DFT results

- TMCS adsorbed on a bare In0.5Ga0.5As(110) surface, coverage 0.69 × 10¹⁴ cm⁻², molecular state: r²SCAN+rVV10 (remark: the alloy is an ordered stand-in) length of the shortest adsorbate-to-surface Cl-In bond 2.84 Å, largest Δr(Si–Cl) upon adsorption 0.051 Å
- adsorbed HfCl4 on hydroxylated bixbyite-type In2O3(111), 3.4 bridging OH/nm², coverage 0.56 × 10¹⁴ cm⁻², molecular state: r²SCAN+rVV10 (remark: at best metastable, as a reacted form is lower in r2SCAN+rVV10; a bond of the surface opens) length of the shortest adsorbate-to-surface Cl-In bond 2.68 Å, length of the shortest adsorbate-to-surface Hf-O bond 2.02 Å, shortest O-H···Cl hydrogen bond length, from surface H to acceptor Cl 2.47 Å, largest Δr(Hf–Cl) upon adsorption 0.254 Å
- clean InP(110) with adsorbed SiH2Cl2, coverage 0.68 × 10¹⁴ cm⁻², molecular state: r²SCAN+rVV10 (remark: at best metastable, as a reacted form is lower in r2SCAN+rVV10) length of the shortest adsorbate-to-surface Cl-In bond 2.67 Å, length of the shortest adsorbate-to-surface Si-P bond 2.30 Å, largest Δr(Si–Cl) upon adsorption 0.311 Å, largest Δr(Si–H) upon adsorption -0.003 Å
- HCl adsorbed on bare InAs(110), coverage 0.64 per nm², intact: r²SCAN+rVV10 length of the shortest adsorbate-to-surface Cl-In bond 2.85 Å, largest Δr(Cl–H) upon adsorption 0.114 Å